Computed values

PBEsol run on Nb6FeSn (Pm-3), Al substituting for Sn, 1 in 4 finished: electronic density of states near the Fermi level (within about 0.4 eV) = 0.994 states/eV per atom
r²SCAN+D4 run on In2Ga4Te5Se, Sb substituting for Te (site 3 of 5) in a sheet, 1 in 15 (remark: doubtful) finished: E_vac − EF = 5.3 eV
GW (G₀W₀@r²SCAN) run on Sr2MnGe2OS6 (P-421m), Sb substituting for Ge, 1 in 8 (remark: not the ground state; doubtful) finished: theoretical largest gap near EF = 1.645 eV [experiment: undoped Sr2MnGe2OS6 (tetragonal, P-421m): band gap = 3.2 eV]
optB88-vdW run on TiPt4Ni3Si8 (Pm), neutral Ni-on-Pt antisite (site 2 of 4), 32-atom cell, from the pure elements (remark: doubtful: it includes the strain energy of another functional's geometry) finished: defect formation energy = 0.3 eV
r²SCAN+D3(BJ)-ATM run on SrSnO3 (strontium stannate) (#74), point defect Mo_{Sn}, site fraction 1/8 finished: total magnetic moment per cell = 2 μB
r2SCAN run on ScAu (#221), point defect Hf_{Sc}, site fraction 1/16 finished: ΔE_sub = 0.9 eV
r2SCAN run on Pd6CuGa (#123), point defect Ga_{Cu}[0], relative to the pure elements, supercell of 32 atoms finished: defect formation energy = -1.4 eV
PBEsol run on SrMoF6 (I4/m), (110) surface, 8.7 Å film finished: surface energy per unit area = 0.2 J m-2
r2SCAN run on Ga5Al2Sb7 (#119) finished: theoretical largest gap near EF = 0.751 eV, theoretical energy separation between the highest filled and lowest empty states = 0.751 eV
PBEsol+D3(BJ) run on ordered ZnS0.25Se0.75 (11-20) surface (#156), 5.9 Å slab (remark: doubtful: it includes the strain energy of another functional's geometry) finished: surface energy per unit area = 0.7 J m-2
r2SCAN run on GaAl5P6 (#157), point defect v_{Al}[0] (site 1 of 2), 36 atoms per supercell (remark: doubtful: the moment doesn't fit the electron count, so bands are partly filled on this k-mesh) finished: total magnetic moment per cell = 1.5 μB, highest spin moment of any atom = 0.314 μB
PBEsol run on Pd5BiSe2, point defect Sb_{Bi} in a sheet, site fraction 1/4 finished: electronic density of states near the Fermi level (within about 0.4 eV) = 0.584 states/eV per atom
PBEsol+U+D4 run on UB2O6 (C2/c), sheet, 2 layers finished: ionization energy = 8.2 eV
r2SCAN run on Ta3Sn (#123), point defect v_{Ta}[0] (site 1 of 2), 32-atom supercell, Sn-rich conditions finished: defect formation energy = 2.4 eV
r2SCAN run on Sc4SbP2S (#65) finished: electronic density of states near the Fermi level (within about 0.4 eV) = 0.274 states/eV per atom, Hill shear modulus = 62.82 GPa, Hill-averaged Young's modulus = 153.9 GPa, mixing energy relative to Sc4Sb3S and Sc4P3S in the Cmmm structure = 59.31 meV atom⁻¹, ν (Hill average) = 0.225, aggregate compressional wave velocity VP = 6.573 km/s
PBEsol run on Pd3ZnIn2 (1 0 1) surface (#123), 9.0 Å slab finished: E_vac − EF = 4.3 eV
r2SCAN run on Ti2CrCo (Fm-3m) (remark: doubtful) finished: lowest ω_opt(Γ) (< 0 if imaginary) = 185.6 1/cm
r²SCAN+D3(BJ) run on NbW2S5Te (#8), atomically thin sheet, 2-layer slab (remark: doubtful) finished: E_vac − EF = 5.3 eV
HSE06 run on UAs (Pm-3m) finished: magnetic moment per atom = 1.4 μ_B/atom
optB88-vdW run on Na4InBr5, thin film exposing the (100) face, approximately 14 Å thick, {310} in cubic notation finished: EA = 2.2 eV
r2SCAN run on Sb2Te5, point defect v_{Te}[0] (3-fold site) in a sheet, 35-atom supercell, Sb-rich conditions (remark: doubtful: it includes the strain energy of another functional's geometry) finished: defect formation energy = 0.9 eV
LDA run on Ru2InSn (#123) finished: electronic density of states near the Fermi level (within about 0.4 eV) = 0.636 states/eV per atom
HSE06 run on Ga5Al2As5Sb2 (#1), point defect Al_{As}[0] (site 1 of 5), 28 atoms per supercell finished: theoretical largest gap near EF = 0.797 eV, theoretical energy separation between the highest filled and lowest empty states = 0.000 eV
r²SCAN+rVV10 run on bcc chromium, point defect Co_{Cr}, site fraction 1/32 (remark: doubtful) finished: ΔE_sub = -6.7 eV